Within hybrid DFT (HSE06), a neutral Ga monovacancy (next to 2 Ga and 8 Nb) in Nb<sub>10</sub>Ga<sub>3</sub>Sn<sub>3</sub> (P1) (32 atoms per supercell, pure elements as reference) (remark: doubtful: it includes the strain energy of another functional's geometry) is found to have an energy of formation of 3.53 eV.
A neutral Pd-on-Ca antisite defect in CaPdCuGa (R3m) (32 atoms per supercell, pure elements as reference) was studied in hybrid DFT (HSE06) (remark: doubtful: it includes the strain energy of another functional's geometry), where its energy of formation equals 1.67 eV.
Within DFT (LDA), a neutral Hg monovacancy (site 1 of 2) in CdHg<sub>2</sub>Zn<sub>3</sub>S<sub>6</sub> (P3m1) (48 atoms per supercell, pure elements as reference) (remark: doubtful: it includes the strain energy of another functional's geometry) is found to have an energy of formation of 2.40 eV.
A neutral Si vacancy (site 2 of 2) in SrLaRu2Si2 (P4mm) (24-atom cell, from the pure elements) was studied in hybrid DFT (HSE06) (remark: doubtful: it includes the strain energy of another functional's geometry), where its energy of formation equals 3.71 eV.
A neutral O interstitial in MgZn<sub>7</sub>O<sub>8</sub> (C2/m) (48 atoms per supercell, pure elements as reference) was studied in SevenNet-l3i5 (machine-learned potential), where its energy of formation equals 1.62 eV.
Within PET-OMAD-S (machine-learned potential), a neutral vanadium monovacancy (site 3 of 3) in V<sub>5</sub>Al<sub>2</sub>C<sub>3</sub> (R-3m) (40 atoms per supercell, pure elements as reference) is found to have an energy of formation of 3.40 eV.
A neutral Ga monovacancy (next to 3 Al and 9 Ga) in AgGa<sub>3</sub>Al (P6<sub>3</sub>mc) (40 atoms per supercell, pure elements as reference) was studied in DFT (r2SCAN) (remark: doubtful), where its energy of formation equals 0.12 eV.
A neutral K monovacancy (next to 4 Au and 2 I) in K<sub>5</sub>AuI<sub>4</sub> (I4/mmm) (30 atoms per supercell, pure elements as reference) was studied in SCAN+rVV10 (remark: doubtful: it includes the strain energy of another functional's geometry), where its energy of formation equals 4.43 eV.
A neutral Al monovacancy in InAl<sub>2</sub>NP<sub>2</sub> (Imm2) (30 atoms per supercell, pure elements as reference) was studied in DFT (r2SCAN), where its energy of formation equals 6.20 eV.
A neutral fluorine vacancy (VF) (3-fold site) in LiCaUF8 (I-4) (supercell size: 33 atoms, reference: pure elements) was studied in DFT (r2SCAN) (remark: doubtful: it includes the strain energy of another functional's geometry), where its energy of formation equals 3.34 eV.
A neutral S vacancy in HfZrCS (P-3m1) (32-atom cell, from the pure elements) was studied in r²SCAN+D3(BJ)+SOC, where its energy of formation equals 4.83 eV.
Within PET-MAD-S 1.6 (machine-learned potential), a neutral Mo-on-Zr antisite (site 2 of 2) in Hf2Zr2MoC5 (R3m) (30-atom cell, from the pure elements) is found to have an energy of formation of 2.07 eV.